DFT results

Formula; System; Functional; Remark; Result
wet-etch step in which HF in water breaks the Si-H bond of SiH3-H; extra explicit waters: 3, etchant: 1 M, mechanism: associative; r2SCAN-D4/SMD//B3LYP-D4; this method missed its lab check; "ΔG of the reactant complex vs. separated reactants (25 °C) 24.6 kJ mol⁻¹; Gibbs energy of the addition intermediate at 25 °C measured from the isolated reactants 76.7 kJ mol⁻¹; ΔG(separated reactants → product complex) at 25 °C -42.1 kJ mol⁻¹"
PtSi(011) (axes b < a < c), Si-terminated, with an atomic Cl adlayer; supercell area of 1.58 nm²; rev-vdW-DF2; -; "WF at 0.6 per nm² 5.14 eV; Bader net charge per adsorbed species (mean) at 0.6/nm² -0.72 e; WF at 2.5 per nm² 5.34 eV; Bader net charge per adsorbed species (mean) at 2.5/nm² -0.71 e; WF at 3.8 per nm² 5.43 eV; Bader net charge per adsorbed species (mean) at 3.8/nm² -0.71 e"
Nb grown pseudomorphically on Mo(110); overlayer coverage Θ = 1 monolayer; r2SCAN+rVV10; -; "work function 4.72 eV; d_min(first layer–Mo_sub) 2.76 Å; net Bader charge per atom of the first layer 0.11 e; absolute Hirshfeld spin moment per atom of the top layer 0.00 μB; εd − EF (top layer) 0.80 eV"
aqueous-phase Si–N bond scission by F⁻/NH4⁺ in the SiN_x model cluster Si(OH)3-N(SiH3)2; associative mechanism, 3 additional explicit waters, preformed etchant complex at 1 mol/L; ωB97M-V/SMD//B3LYP-D4; this method missed its lab check; "electronic energy change on forming the reactant complex from the isolated reactants -59.1 kJ mol⁻¹; electronic energy of transition state 1 (silicon–fluorine bond formation) referenced to the infinitely separated reactants -38.0 kJ mol⁻¹; ΔEel (separated reactants → INT1 adduct) -56.2 kJ mol⁻¹; electronic energy of TS2 (H transfer) relative to the separated reactants -7.8 kJ mol⁻¹; ΔE_elec of INT2 (adduct) vs. separated reactants -31.9 kJ mol⁻¹; Eel(TS3, Si–N breaking and H transfer) − Eel(separated reactants) -22.6 kJ mol⁻¹"
fluorite-type niobium dihydride; relaxed using the r2SCAN functional; PBEsol + Boltzmann transport with a constant mean free path; not checked against measurements; "three-axis-averaged transverse orbital Δρ/ρ(0) at Bℓ = 100 T nm (ℓ the mean free path) 0.42 %; three-axis-averaged transverse orbital Δρ/ρ(0) at Bℓ = 1000 T nm (ℓ the mean free path) 14 %; ordinary (orbital) longitudinal magnetoresistance averaged over three axes at a field–mean-free-path product of 100 T nm 0.10 %; ordinary (orbital) longitudinal magnetoresistance averaged over three axes at a field–mean-free-path product of 1000 T nm 3.5 %"
w-aluminum nitride; molybdenum-on-aluminum substitution (Mo_Al); r2SCAN; -; "QTAIM charge of the Mo atom with the defect in the +3 charge state 2.35 e; QTAIM charge of the Mo atom with the defect in the +2 charge state 2.12 e; QTAIM charge of the Mo atom with the defect in the +1 charge state 1.84 e; QTAIM charge of the Mo atom with the defect in the -1 charge state 1.12 e; QTAIM charge of the Mo atom with the defect in the -2 charge state 0.67 e"
surface decomposition of N(CH3)2* to CH3NCH2* + H* on the Si termination of TaSi2(10-12); -; harmonic transition-state theory on RPBE//rev-vdW-DF2; -; "log10 k_fwd (s⁻¹) at 200 °C -1.0; log10 k_fwd (s⁻¹) at 300 °C 1.6; log10 k_fwd (s⁻¹) at 400 °C 3.5; lg(k_rev/s⁻¹) at 300 °C, site-normalised, unit coverages 3.6"
amorphous oxide with a metal composition of In:Ga:Zn = 2:1:1; "O atom (bonded to 2 In and 1 Ga; 2.95 Å from the defect) at an O vacancy (charge 0; the missing O was bonded to 2 Ga and 1 Zn; nearest metals Ga at 1.4 Å, Ga at 1.5 Å, Zn at 2.1 Å, Ga at 2.8 Å and Ga at 3.7 Å)"; HSE06 on r2SCAN geometries; "such values missed their lab check; a learned potential made the glass"; C_Q (e²qQ/h) of ¹⁷O 5.13 MHz
aqueous cleavage of the Si-O bond of Si(C3H7)(OH)2-OSiH3 (a cluster model of a low-k film or a silane's monolayer) by acid hydrolysis with H3O⁺; extra explicit waters: 3, etchant: 1 M, mechanism: associative; ωB97M-V/C-PCM//B3LYP-D4; "this method missed its lab check; the change with temperature is unreliable; probably too high, as the hydronium must stay beside the bond"; "log10 of the Eyring rate constant per bond (s⁻¹) at 80 °C and 1 M etchant -2.0; log10 of the Eyring rate constant per bond (s⁻¹) at 160 °C and 1 M etchant -1.2"
monoclinic HfO2(-111) hydroxylated to 2.3 bridged and 2.3 terminal OH groups/nm²; "surface Hf atom (bonded to 6 O, and to 2 O of the adsorbate; 1.6 Å below the adsorbate-free surface's top heavy atom) beside the adsorbed product of the step O-Hf(NEtMe)3* + O3 → O-Hf(NEtMe)2(NMeCHMe-OOOH)* (earlier: Hf(NEtMe)4 binds at O-H and loses NEtMe as HNEtMe), at a coverage of 0.76/nm²"; HSE06 ΔSCF on r2SCAN+rVV10 geometries; "its lab check passed, but had no case like this; its calibration, in a metal, may not carry over; the product may have lower forms; less sure for a transition metal in a compound"; Hf 4f7/2 BE (vs. E_vac of the adsorbate-free surface, one-point calibration to experiment) 21.64 eV
an isolated pair of neutral H and Pb atoms; lowest electronic state found, spin-unrestricted; scalar-relativistic r2SCAN; -; "expectation value of the total spin-squared operator S² at r = 0.7 Å 3.75; expectation value of the total spin-squared operator S² at r = 0.8 Å 3.75; expectation value of the total spin-squared operator S² at r = 0.9 Å 0.75; expectation value of the total spin-squared operator S² at r = 1 Å 0.75; expectation value of the total spin-squared operator S² at r = 1.1 Å 0.75; expectation value of the total spin-squared operator S² at r = 1.2 Å 0.75"
amorphous InGaZnO4 of low density (5.24 g/cm³); "O atom (neighbours Ga at 1.80 Å (which has 3 O), Zn at 1.93 Å (4 O), Zn at 1.95 Å (4 O); 2.88 Å from the defect) at an O vacancy holding two H (charge 0; as two H on metals; the missing O was bonded to 2 Ga and 1 Zn; nearest metals Ga at 1.7 Å, Ga at 1.9 Å, Zn at 3.4 Å, In at 3.9 Å and Ga at 4.1 Å)"; HSE06 on r2SCAN geometries; "such values missed their lab check; a learned potential made the glass"; "C_Q (e²qQ/h) of ¹⁷O -5.11 MHz; asymmetry ηQ of the quadrupole coupling tensor 0.83"